Simulation summary

* ordered Ba0.5Ca0.5TiO3 (Imm2, orthorhombic), -1% strain applied along the [100] axis: DFT-PBE length of lattice vector a 5.573 angstrom, unit-cell parameter b 7.861 angstrom, c 5.766 angstrom, ρ_calc 4.854 g/cc, average nearest-neighbor distance 2.015 angstrom, distance from titanium to the closest atom in its first coordination shell 1.849 angstrom